DFT results

r2SCAN meta-GGA run on Cs2AuBr7 (I4/mmm) finished: cell length a = 8.112 Å, c lattice constant = 11.46 Å
vdW-DF-cx run on Ti5TaIr2 (P-4m2) finished: mean density of states in a window of roughly ±0.4 eV centred on E_F = 1.177 states/eV per atom
r2SCAN meta-GGA run on trigonal ordered Cd₀.₅Zn₀.₅S₀.₂₅Se₀.₇₅ (P3m1), neutral Zn vacancy (next to 4 Se), simulation box of 32 atoms finished: average displacement of first-nearest-neighbor atoms away from the defect site = -0.022 Å, largest host-atom relaxation distance = 0.146 Å
DFT-LDA run on orthorhombic Cs₂Au₂SnS₄ (Fddd), neutral H interstitial defect, simulation box of 36 atoms finished: computed widest band gap in the vicinity of the Fermi level = 0.899 eV, computed HOMO-LUMO gap = 0.095 eV
DFT (PBEsol) run on orthorhombic MnCoFe₆Ni₁₆ (Cmmm) finished: mixing enthalpy with respect to Fmmm MnFe₃Ni₈ and Fmmm CoFe₃Ni₈ = -0.107 meV atom⁻¹, polycrystalline Poisson's ratio ν (Hill average) = 0.289, longitudinal wave velocity of the polycrystalline aggregate = 6.308 km/s, shear sound speed (polycrystalline) = 3.436 km/s, Debye characteristic temperature from elastic data = 518.2 K
rev-vdW-DF2 run on Ge2SeTe (R3m) finished: average volume per atom = 26.8 Å³ per atom
r²SCAN+D3(BJ)-ATM run on trigonal ordered Cd₀.₂₅Zn₀.₇₅Se₀.₅Te₀.₅(112̄0) slab (P3m1), 10.5 Å thick finished: surface energy γ = 0.29 J m-2
AM05 run on ilmenite NiTiO₃ (R3̄), Al-on-Ti substitution, site fraction 1/8 (remark: not the ground state; doubtful: it includes the strain energy of another functional's geometry) finished: energy of substitution = 1.96 eV
PBEsol+D3(BJ) run on monoclinic Sr₂SiO₄ (remark: doubtful: it includes the strain energy of another functional's geometry) finished: formation energy per atom = -3.31 eV atom⁻¹; vs expt.: formation enthalpy = -2329 kJ/mol (monoclinic)
r2SCAN meta-GGA run on tetragonal Ca₂CuN₂ (I4/mmm) finished: cell length a = 3.531 Å, c lattice constant = 12.28 Å
r2SCAN meta-GGA run on tetragonal NbPdGa (I4mm) finished: mean density of states in a window of roughly ±0.2 eV centred on E_F = 0.376 states/eV per atom, mean Fermi velocity ⟨v_F⟩ = 5.203 10⁵ m/s
r2SCAN meta-GGA run on hexagonal Ca₃WN₃ (P6₃/m) finished: mean density of states in a window of roughly ±0.4 eV centred on E_F = 0.353 states/eV per atom